First-principles data

Compound & Symmetry & System & Functional & Remark & N(E) within ~0.2 eV of E_F [states/eV per atom] \\
\hline
(0001) Co₂AgSn₄ surface & R-3m & 9.0 Å thin film & DFT (r2SCAN) & doubtful & 0.590 \\
(100) Sr₂InAs₂ surface & Cmc2₁ & 6.5 Å thin film & MVS & - & 0.201 \\